Computed values

We ran r2SCAN+rVV10 + harmonic transition-state theory on rescaled rev-vdW-DF2 geometries and vibrations on outward migration of atomic nitrogen at the scandium-terminated (010) surface of ScSi (c < a < b, 5.2 N nm⁻² adsorbed layer with 3 atoms per cell, most weakly bound atom from its lowest-energy site at depth 2.15 to 4.3 Å to its lowest-energy site at depth 0 to 2.15 Å, other atoms of the layer left on the surface) (remark: not checked against measurements) and found that its log₁₀ k (T = 200 °C, k in s⁻¹) is -0.8, its log₁₀ k (T = 300 °C, k in s⁻¹) is 1.6 and its log₁₀ k (T = 400 °C, k in s⁻¹) is 3.3.
When V(Ge)–As(Ge) in diamond-cubic Ge (experimental lattice parameters, q = -2, S = 1/2, approximately Cs symmetry) is calculated with DFT-HSE06 (remark: probably depends on the cell's size; sensitive to the k-mesh), the net spin magnetization summed over all As sites is 0.01 electrons and the net spin magnetization summed over all Ge sites is 0.99 electrons.
We ran ωB97X-D3(BJ) on the pre-reaction complex of the gas-phase insertion SiH(CH3)3 + GeH2 → CH3GeH2SiH(CH3)CH3 (S = 0) and found that its Si-C internuclear distance for the bond broken in going from reactants to products is 1.86 angstrom, its bond order (Mayer) of the Si–C bond broken on going from reactants to products is 1.15, its d(Si–Ge) for the bond formed by the reaction is 3.01 angstrom, its Si-Ge Mayer bond order (bond formed by the reaction) is 0.27, its d(Ge–C) for the bond formed by the reaction is 3.68 angstrom and its Ge-C Mayer bond order (bond formed by the reaction) is 0.00.
When interstitial N near the interface of amorphous Al2O3 on amorphous InGaZn4O7 (1.7 Å into the amorphous InGaZn4O7 from interface 1, bonded to 1 Al + 2 O at charge +3, bonded to 1 O + 3 Zn at charge -1) is calculated with TASK (remark: one site in one model; shallow levels aren't counted; a more oxidized form may be more stable; its depth differs with its charge), the stable charge state at the a-InGaZn4O7 VBM is 3 e and the thermodynamically stable charge state for E_F at the a-InGaZn4O7 CBM is -1 e.
We ran DFT-PBEsol on polar orthorhombic (Pca21) HfO2 with Al on 6.25% of the cation sites and Nb on 6.25% of the cation sites (clamped to the polar phase's (001) plane at -2% biaxial strain, in its own lowest orientation, one quasi-random Hf28Al2Nb2O64 cell) (remark: not checked against measurements) and found that its ΔE relative to the polar Pca2_1 film is -14.3 meV per formula unit.
When splitting of Al(C2H5)Cl* into AlCl* + C2H5* on the mixed aluminum/ruthenium-terminated RuAl(110) surface is calculated with harmonic transition-state theory on RPBE//rev-vdW-DF2 (remark: an earlier saddle may be higher), the 200 °C forward rate constant, log10(k/s⁻¹) is 9.2, the 300 °C forward rate constant, log10(k/s⁻¹) is 9.8, the 400 °C forward rate constant, log10(k/s⁻¹) is 10.2 and the log₁₀(k_−1/s⁻¹), reverse step, per site with θ = 1 for each reacting adsorbate, T = 300 °C is 8.6.
We ran r2SCAN+rVV10 on rescaled r2SCAN geometries on C trapped at a vacancy of Ti in TiB2 (P6/mmm) (C next to 3 B, host B displaced off the lattice sites, including the vacancy's formation, C taken from CH4 with release of H2, removed Ti referred to the pure element) (remark: not checked against measurements) and found that its E_sol (no ZPE) is 9.15 eV and its E_sol incl. r2SCAN ZPE is 8.60 eV.
We ran ωB97M-V/SMD//B3LYP-D4 on the 2nd TS of Si-O scission in SiO2 wet etching (etchant H3PO4, water solvent, cluster model Si(OSiH3)F2-OSiH3) (6 further explicit waters, etchant at 1 mol/L, associative path; at this point: 3 H transfers) and found that its Wiberg bond order (WBO) of the silicon–oxygen bond to the leaving group is 0.48, its IAO charge on the central Si atom is 1.96 e and its IAO charge on the leaving O is -0.94 e.